Calculated properties

Q: What does v2-sregTM give for WCo₆Al₅ (Cmmm, No. 65) (spin polarisation off)?
A: The N(E) within ~0.4 eV of EF is 0.804 states/eV per atom.

Task: estimate the DFT (PBEsol) result for Sn₃Ge₂Si₇ (Cm, No. 8) (uniaxial [001] strain of +2.4%).
Answer: N(E) within ~0.4 eV of EF 0.155 states/eV per atom, elastic strain energy 2.746 meV per atom and uniaxial stress (tension positive) 1.533 GPa

Q: What does DFT (r2SCAN) give for GeSi₄C₂ (R3m, No. 160) (+1.5% biaxial strain parallel to (0001), zero out-of-plane strain)?
A: The N(E) within ~0.4 eV of EF is 0.145 states/eV per atom, the elastic strain energy is 4.760 meV per atom and the mean in-plane stress (negative in compression) is 3.434 GPa.

Task: estimate the DFT (LDA) result for SiNiGe (Pnma).
Answer: N(E) within ~0.4 eV of EF 0.332 states/eV per atom

Task: estimate the AM05 result for Y₃Co₃Sn (Cmcm, No. 63).
Answer: N(E) within ~0.4 eV of EF 1.004 states/eV per atom, near-EF spin polarization -8.72 % and maximum atom-resolved spin moment 0.456 Bohr magnetons

Task: estimate the DFT (LDA) result for Pt₃Ir₂CuAl₆ (Cmmm, No. 65).
Answer: N(E) within ~0.4 eV of EF 0.267 states/eV per atom

Task: estimate the DFT (LDA) result for LiScPdGe (P-43m).
Answer: N(E) within ~0.4 eV of EF 0.461 states/eV per atom

Q: What does TASK give for Ti2Nb2CoAl7 (Imm2)?
A: The N(E) within ~0.4 eV of EF is 0.458 states/eV per atom, the near-EF spin polarization is -10.10 % and the maximum atom-resolved spin moment is 1.674 Bohr magnetons.

Q: What does hybrid DFT (HSE06) give for R-phase NiTi (P3̄, No. 147) (under uniaxial strain of +1% in the [0001] direction, other dimensions fixed)?
A: The N(E) within ~0.4 eV of EF is 0.676 states/eV per atom, the elastic strain energy is 0.801 meV per atom and the uniaxial stress (tension positive) is 1.972 GPa.

Q: What does r2SCAN+rVV10 give for CrSbS₂ (C2/m, No. 12)?
A: The N(E) within ~0.4 eV of EF is 0.151 states/eV per atom and the maximum atom-resolved spin moment is 2.837 Bohr magnetons.

Q: What does DFT (PBEsol) give for ZrVMo₂N₄ (P2/m, No. 10) (67% unlike-species pairs, P2/m ordering)?
A: The N(E) within ~0.4 eV of EF is 0.437 states/eV per atom and the energy difference ΔE with respect to the P2/m arrangement having 44% dissimilar-atom pairs is -7.023 meV per atom.

Q: What does HSEsol give for Hf₂Ni₁₂Si₇ (P3̄, No. 147)?
A: The N(E) within ~0.4 eV of EF is 0.347 states/eV per atom.

Task: estimate the r2SCAN+rVV10 result for Ta2NbWSe8 (Pmm2).
Answer: N(E) within ~0.4 eV of EF 0.528 states/eV per atom

Q: What does r2SCAN-L give for Zr₂MnCu (P4/mmm, No. 123) (33% unlike-species pairs, P4/mmm ordering)?
A: The N(E) within ~0.4 eV of EF is 0.869 states/eV per atom.

Q: What does DFT (r2SCAN) give for Ti₅NbRu₆ (Immm, No. 71)?
A: The N(E) within ~0.4 eV of EF is 0.397 states/eV per atom.

Q: What does DFT (LDA) give for AuCu₅Sn₆ (P3̄m1, No. 164)?
A: The N(E) within ~0.4 eV of EF is 0.315 states/eV per atom.

Q: What does DFT (PBEsol) give for Zr₂Ti₅C₃N₄ (R3m, No. 160) (-1.2% isotropic strain within the (0001) plane)?
A: The N(E) within ~0.4 eV of EF is 0.304 states/eV per atom, the elastic strain energy is 5.222 meV per atom and the mean in-plane stress (negative in compression) is -6.631 GPa.

Q: What does BLYP give for Cd₅SnSe₄Te₂ (Pmm2, No. 25)?
A: The N(E) within ~0.4 eV of EF is 0.303 states/eV per atom.

Task: estimate the DFT (r2SCAN) result for TaV₂Mo₃ (I4/mmm, No. 139).
Answer: N(E) within ~0.4 eV of EF 0.800 states/eV per atom

Q: What does DFT (r2SCAN) give for W₄BC (P2/c, No. 13) (-0.75% isotropic strain within the (100) plane)?
A: The N(E) within ~0.4 eV of EF is 0.418 states/eV per atom, the elastic strain energy is 2.464 meV per atom and the mean in-plane stress (negative in compression) is -3.924 GPa.

Task: estimate the GFN1-xTB (tight binding) result for GeSi3C3 (R3m) (at 5 GPa).
Answer: N(E) within ~0.4 eV of EF 0.207 states/eV per atom

Task: estimate the rSCAN result for WHfS₂Te₂ (P3̄m1, No. 164).
Answer: N(E) within ~0.4 eV of EF 0.457 states/eV per atom

Q: What does r2SCAN+rVV10 give for Ti₃MoSe₈ (P3̄m1, No. 164)?
A: The N(E) within ~0.4 eV of EF is 0.399 states/eV per atom.

Task: estimate the DFT (r2SCAN) result for V₁₀Os (C2/m, No. 12).
Answer: N(E) within ~0.4 eV of EF 1.248 states/eV per atom